DD-RSH-CAM predicts that interstitial Ta in Bi3SbTe6 [R-3m] (an ordered alloy) has a distance from the Ta atom to its nearest neighbour, Te (charge +5) of 2.68 Å, a distance from the Ta atom to its nearest neighbour, Te (charge +3) of 2.69 Å, a distance from the Ta atom to its nearest neighbour, Te (charge +2) of 2.76 Å and a distance from the Ta atom to its nearest neighbour, Sb (charge +1) of 2.74 Å.